Simulation summary

Formula & Symmetry & Case & Theory & Result \\
\hline
Mg₄Zr₁₅O₃₄ & P1̄ & - & DFT-r2SCAN & formation energy -3.57 eV per atom \\
BiCdTeI₃ & P3m1 & temperature: 900, bands: hse06, carriers: electrons, doping: 19 & perturbation theory (r²SCAN) & high-frequency dielectric constant used as input to AMSET 6.8 \\
Ta₂Fe₄GaAl & R3̄m & - & DFT-r2SCAN & total magnetic moment per atom 0.00 μB/atom \\
HfSi & F-43m & - & an independent-particle absorption spectrum (r²SCAN, shifted to G0W0's gap) & photon energy at which the absorption coefficient reaches 1 μm⁻¹ 0.51 eV; calculated absorption onset offset E_onset − Eg 0.00 eV; Δn(589 nm) 0.000; RI at 589 nm 4.74 \\